DFT results

Task: estimate the LDA result for ScCoC2 [Amm2].
Answer: incompressibility 212 GPa

Task: estimate the PBEsol result for Zr4AlAsN2 [P-6m2].
Answer: incompressibility 160 GPa

Task: estimate the PBEsol result for Ag3In2I5 [C2/m].
Answer: incompressibility 29 GPa

Task: estimate the CAM-B3LYP result for LiCuAl2SeTe3 [P1].
Answer: incompressibility 43 GPa